{"compound": "IrAl3 intermetallic", "space_group": "Cmcm, #63", "system": "(001) facet, 16.9 Å thick layer", "method": "vdW-DF2", "remark": "doubtful: it includes the strain energy of another functional's geometry", "surface energy [J/m^2]": 1.33}
{"compound": "cobalt germanide CoGe", "space_group": "Pnma, #62", "system": "(100) facet, 10.7 Å thick layer", "method": "SevenNet-l3i5 (machine-learned potential)", "surface energy [J/m^2]": 1.71}
{"compound": "tin zinc oxide SnZnO2", "space_group": "P-1, #2", "system": "(001) facet, 4.4 Å thick layer", "method": "PET-OMAD-S (machine-learned potential)", "surface energy [J/m^2]": 0.30}
{"compound": "Rh2CoAl intermetallic", "space_group": "Fm-3m, #225", "system": "(110) facet, 6.3 Å thick layer", "method": "PBEsol+SOC", "remark": "doubtful: it includes the strain energy of another functional's geometry", "surface energy [J/m^2]": 2.23}
{"compound": "ZrMnPt2 intermetallic", "space_group": "I4/mmm, #139", "system": "(100) facet, 10.0 Å thick layer", "method": "DFT-PBEsol", "surface energy [J/m^2]": 2.19}
{"compound": "FeIr2", "space_group": "C2/m", "system": "(100) surface, 9.3 Å film", "method": "HSE12s", "remark": "not the ground state; doubtful: it includes the strain energy of another functional's geometry", "surface energy [J/m^2]": 2.76}
{"compound": "Pt3Au2", "space_group": "R-3m", "system": "(10-11) surface, 9.7 Å film", "method": "EAM (force field)", "surface energy [J/m^2]": 1.00}
{"compound": "Sc6Se2S3", "space_group": "C2/m", "system": "(010) surface, 16.4 Å film", "method": "SCAN+rVV10", "remark": "doubtful: it includes the strain energy of another functional's geometry", "surface energy [J/m^2]": 1.16}